First-principles data

With r2SCAN, we obtain for KTlF2 (space group R-3m) a mass density of 5.80 g cm⁻³, a formation energy ΔEcp relative to the most competing phases of 28 meV atom⁻¹ and an atomisation energy per atom of 3.55 eV/atom.
Calculations on BaGa2O4 (space group Ama2) with r2SCAN yield a mass density of 5.12 g cm⁻³, a formation energy ΔEcp relative to the most competing phases of 11 meV atom⁻¹ and an atomisation energy per atom of 5.17 eV/atom.
Calculations on Li4NCl (space group R-3m) with r2SCAN yield a mass density of 1.71 g cm⁻³ and a formation energy ΔEcp relative to the most competing phases of -8 meV atom⁻¹.
Calculations on GeNbS4 (space group P-3m1) with r2SCAN yield a mass density of 3.97 g cm⁻³, a formation energy ΔEcp relative to the most competing phases of 94 meV atom⁻¹, an atomisation energy per atom of 4.40 eV/atom and a density of states at the Fermi level of 0.38 per eV per atom.
Calculations on Nb11Pt5 (space group I-42m) with r2SCAN yield a mass density of 12.14 g cm⁻³, a formation energy ΔEcp relative to the most competing phases of 26 meV atom⁻¹, an atomisation energy per atom of 6.69 eV/atom and a density of states at the Fermi level of 1.06 per eV per atom.
With r2SCAN, we obtain for AcGaH (space group Cmcm) a mass density of 7.64 g cm⁻³, an atomisation energy per atom of 3.59 eV/atom and a density of states at the Fermi level of 0.475 per eV per atom.
With PBE, we obtain for Sc2NiCu (space group Fm-3m) a mass density of 5.31 g cm⁻³, a formation energy ΔEcp relative to the most competing phases of 4 meV atom⁻¹, an atomisation energy per atom of 4.52 eV/atom and a density of states at the Fermi level of 0.78 per eV per atom.
Calculations on Sr4NiPdCu2 (space group P-6m2) with r2SCAN yield a mass density of 4.28 g cm⁻³, a formation energy ΔEcp relative to the most competing phases of 27 meV atom⁻¹, an atomisation energy per atom of 3.15 eV/atom and a density of states at the Fermi level of 0.71 per eV per atom.